hybrid DFT (HSE06) predicts that GaBiSe2 (space group R-3m) (on the lattice of GaBiTe2) has a calculated smallest direct gap of 0.505 eV.
hybrid DFT (HSE06) gives Ba4Hf3S10 (space group #139) (strained +3.6% in shear between [100] and [001]) a calculated smallest direct gap of 1.713 eV.